{"compound": "the sublimation Hf2(C8H14NO2)2(OiPr)6(s) → Hf2(C8H14NO2)2(OiPr)6(g) (C8H14NO2 has SMILES COCCN=C(C)C=C(C)[O-])", "system": "molecular crystal, space group P-1, 1 formula unit per primitive cell, hypothetical packing copied from the Zr analogue", "method": "PBE0-D4//rev-vdW-DF2", "remark": "the same calculation in rev-vdW-DF2 missed its lab check on differences between like compounds", "static sublimation energy without vibrational contributions [kJ/mol]": 153.6, "heat of sublimation at 298 K [kJ/mol]": 150.8, "van der Waals (D4) contribution to the static-lattice sublimation energy [kJ/mol]": 196.8}